DFT results

triclinic PdPt2I6 in P-1 / HSE06 / theoretical minimum direct energy gap: 1.73 eV
tetragonal PON in P41 / HSE06 / theoretical band-gap energy: 7.24 eV
BaSrCu4O8 in Cmmm / r2SCAN / magnetic moment: 0.00 μB per atom
rhombohedral BiAlTe3 in R3m / r2SCAN+rVV10 / magnetic moment: 0.00 μB per atom
orthorhombic RbGeSi2As3 in Cmc21 / r2SCAN / ρ: 3.87 g/cm³ / cohesive energy Ec: 3.51 eV atom⁻¹
hexagonal CrMoCl6 in P-62m / r2SCAN+U / heat of formation: -1.32 eV atom⁻¹
HfSn2O6 in Pnnm / r2SCAN / ρ: 7.70 g/cm³ / energy above the convex hull of competing phases: 17 meV atom⁻¹ / cohesive energy Ec: 5.82 eV atom⁻¹
Sc4Pt7Ga6 in R-3m / r2SCAN / magnetic moment: 0.00 μB per atom
cubic Mn2MoAl in Fm-3m / r2SCAN / maximum local magnetic moment: 3.39 Bohr magnetons / net magnetization: 1.07 T / magnitude of the spin polarization at the Fermi level: 15 % / energy change from FM to the most stable non-FM ordering: 63.2 meV per magnetic atom
tetragonal Cu5Fe3S6Cl2 in P-4m2 / r2SCAN / heat of formation: -0.56 eV atom⁻¹
Li3ZnInSi2 in Pmm2 / r2SCAN+rVV10 / heat of formation: -0.22 eV atom⁻¹
Ti2Mo2AlC3 in P63/mmc / PBE / ρ: 6.23 g/cm³ / energy above the convex hull of competing phases: -59 meV atom⁻¹ / cohesive energy Ec: 6.85 eV atom⁻¹ / N(EF): 0.35 per eV per atom [experimental value: density 6.15 g/cm³ (polycrystal, hot-pressed, 99% dense)]
monoclinic Cd3ZnTe2Se2 in P21 / r2SCAN / atomic volume: 30.0 Å^3/atom
hexagonal CsCoFeO4 in P63 / r2SCAN / maximum local magnetic moment: 3.23 Bohr magnetons / net magnetization: 0.00 T / energy change from FM to the most stable non-FM ordering: -689 meV per magnetic atom
monoclinic Tl2HfS3 in C2/m / r2SCAN / atomic volume: 25.7 Å^3/atom
tetragonal Yb4ScAlSi4 in P4/m / r2SCAN / maximum local magnetic moment: 0.27 Bohr magnetons / net magnetization: 0.09 T / magnitude of the spin polarization at the Fermi level: 43 % / energy change from FM to the most stable non-FM ordering: 7 meV per magnetic atom